Simulation summary

* MoCoNi2 (space group I4/mmm): PBEsol calculated band gap 0.00 eV
* LaMgPt (space group P6̄2m): r²SCAN net magnetic moment 0.00 μB per atom
* Y₂TcRuSi₂ (space group Pmn2₁): r²SCAN formation energy -0.73 eV per atom
* rhombohedral BaBiO₃: r²SCAN density 7.90 g/cm³, cohesive energy 4.56 eV/atom [observed: BaBiO3 (orthorhombic): density 7.88 g/cm³]
* Cs₂CuGeBr₂Cl₄ (space group I4/mmm), spin-unpolarized: r2SCAN+rVV10 formation energy -1.42 eV per atom
* rhombohedral BaTiO₃, temperature: 300, bands: hse06, carriers: holes, doping: 19: strained cells' levels (r2SCAN, without spin-orbit coupling) holes' deformation potential 1.1 eV
* K₂NaInP₂ (space group Ibam): vdW-DF3-opt2 net magnetic moment 0.00 μB per atom
* Ca₂Si₂I (space group P6₃/mmc): r2SCAN+rVV10 net magnetic moment 0.00 μB per atom